[r2SCAN with spin–orbit coupling] monoclinic AgCuSe (Cm): spin splitting of the valence band = 21 meV, spin splitting Δ_CB = 4 meV
[r2SCAN with spin–orbit coupling] tetragonal RbCaIBr2 (P4mm): spin splitting of the valence band = 0.00 meV, spin splitting Δ_CB = 0.00 meV